Computed values

monoclinic HfO2 (P21/c), Mg on Hf's site next to interstitial Cu, charge +2, spin 1/2, about C1 symmetry, nucleus: O with 1 Cu at 1.81 Å, 2 Hf at 2.17 to 2.27 Å and 1 Mg at 2.23 Å, 2.71 Å from the atom with the most spin
functional: PBEsol on HSE06 geometries
isotropic ¹⁷O hyperfine constant A_iso: -13.0 MHz
¹⁷O anisotropic hfi parameter (A∥ − a)/2: -11.3 MHz
nuclear quadrupole coupling constant of ¹⁷O: -6.84 MHz
local spin population from Voronoi analysis: 0.071 electrons